The reaction Si-H + HBr → Si-Br + H2 of one molecule with one Si-H bond in amorphous SiN:H network in which H makes up 20% of the atoms (Si44N62H26 cell) (at one 1.47 Å bond picked as typical, with the attacked Si bonded to 1 H and 3 N, and the leaving H to 1 Si, at the transition state) was studied in r2SCAN+rVV10 (remark: the glass is a bond-switching model; the highest of 2 saddles), where its atoms-in-molecules (AIM) charge on the Si undergoing attack equals 2.89 e, its AIM charge on the departing hydrogen atom equals 0.10 e, its partial charge (Bader) on the molecule's Br equals -0.63 e and its net Bader charge on the transferring H equals -0.14 e.

the gas-phase reaction ZrF(OMe)3 → ZrF(OMe)2 + OMe was studied in CCSD(T)//PBE0-D3(BJ) (remark: not checked against measurements), where its ΔH_diss(298 K) of the bond equals 481.3 kJ mol⁻¹.

Within r2SCAN-D4//ωB97X-D3(BJ), dissociative electron ionisation of an isolated MoI2 molecule into MoI⁺, atomic iodine and 2 outgoing electrons (remark: not checked against measurements; includes a large, rough spin-orbit shift) is found to have a thermochemical threshold E_th(0 K) of 10.45 eV.

Within CCSD(T)//ωB97X-D3(BJ), the gas-phase dissociative ionization e⁻ + AsH(NMe2) → AsH + NMe2⁺ + 2 e⁻ (remark: not checked against measurements; a ground state's spin is unsure; the ion is taken intact, though it has a lower isomer) is found to have a thermochemical threshold E_th(0 K) of 11.27 eV.